DFT results

- monoclinic Al$_9$Ir$_2$ (P2$_1$/c): r²SCAN (remark: doubtful: it includes the strain energy of another functional's geometry) formation energy per atom -0.55 eV/atom
- tetragonal Pb$_6$CdMg$_5$O$_{12}$ (I4mm): rVV10 formation energy per atom -1.67 eV/atom